Ga₀.₇₅Sc₀.₂₅N, layered hexagonal, buckling suppressed by constraint, B dopant on 2.08% of cation sites, stress-free, one quasi-random Ga35Sc12BN48 cell by LDA (remark: not checked against measurements) -> energy relative to the wurtzite phase 249.9 meV per formula unit
zinc-blende-type AlN alloyed with Gd at a cation fraction of 33.3%, stress-free, one quasi-random Al32Gd16N48 cell by GGA-PBEsol (remark: not checked against measurements) -> energy relative to the wurtzite phase 81.7 meV per formula unit